DFT results

Formula, Symmetry, Functional, Result
SnW2O8, P-3m1, HSE06+D3(BJ), theoretical band-gap energy 5.67 eV
In6AsSb5, Pmm2, PET-OMat-S (machine-learned potential), wavenumber of the lowest-lying optical phonon at the Brillouin zone centre (negative if imaginary) 29.11 cm^-1